Computed values

* Y5Pd2In4 [Pbam]: r²SCAN formation energy -0.80 eV per atom
* Cs4GeSi3 [Cc]: r²SCAN formation energy -0.19 eV per atom
* CaSi3 [I4/mmm]: r²SCAN shear modulus 47 GPa, Young's modulus 112 GPa
* Fe2OSe [P4/mmm]: r²SCAN+rVV10 calculated band gap 0.00 eV